First-principles data

SevenNet-l3i5 (machine-learned potential) gives RuCo2Ni2(001) (No. 12) (film 10.6 angstroms in thickness) a surface energy of 3.05 J/m².